the reaction cyclo[CH(O)CHCH2CH2CHCH]* → cyclo[CH(O)CHCHCH2CHCH]* + H* on Ir(100) / r2SCAN+rVV10//rev-vdW-DF2 (remark: not checked against measurements) / reaction energy at infinite separation of the adsorbed species -0.68 eV